Calculated properties

Q: What does r2SCAN give for Mn on Zr's site in ZrC [Fm-3m]?
A: The q_Bader(Mn) is 1.26 e, the magnetic moment on the Mn atom is 3.04 μB, the relaxation volume ΔV_rel is -6.4 Å3 and the minimum Mn-C distance is 2.30 Å.

Q: What does r2SCAN give for a Mn(W) center in tungsten hemicarbide [No. 162]?
A: The q_Bader(Mn) is 0.87 e, the magnetic moment on the Mn atom is 3.26 μB, the relaxation volume ΔV_rel is -1.4 Å3 and the minimum Mn-C distance is 2.05 Å.

Task: estimate the r2SCAN result for Mn on B's site in TiB2 [P6/mmm].
Answer: q_Bader(Mn) -0.32 e, magnetic moment on the Mn atom 2.45 μB, relaxation volume ΔV_rel 12.1 Å3, minimum Mn-B distance 1.92 Å and minimum Mn-Ti distance 2.43 Å